DFT results

## MnFe2Ni9 in P4/mmm, +2.25% biaxial strain in the (001) plane
GGA-PBEsol results
cell volume per atom: 11 Å³/atom

## F2OSn2 in #12, -2.25% uniaxial deformation along [001]
HSE06@PBE results
calculated electronic band gap: 3.2 eV